{"formula": "perovskite (BaTiO3)_8 cell with 1 H inserted interstitially and In occupying 1 of the Ti positions", "case": "minimum-energy configuration among those sampled, fully optimized, P1 symmetry, a ≤ b ≤ c in pseudocubic notation", "xc": "PBEsol on r2SCAN+rVV10 geometries", "remark": "not checked against measurements", "average a-axis dynamical effective charge of indium [e]": 4.14, "avg. In Born effective charge (BEC, bb component) [e]": 4.23, "mean Born effective charge Z*_cc of In [e]": 4.26, "average a-axis dynamical effective charge of oxygen [e]": -2.89, "avg. O Born effective charge (BEC, bb component) [e]": -2.82, "mean Born effective charge Z*_cc of O [e]": -2.71}